[r2SCAN] titanium nitride Ti4N5 (space group I4/m, No. 87): elastic modulus c16 = -8.1 GPa